DFT results

r²SCAN run on MgBi2Te4, nanosheet finished: calculated largest gap near E_F = 1.432 eV, calculated ε(lowest unoccupied) − ε(highest occupied) = 1.432 eV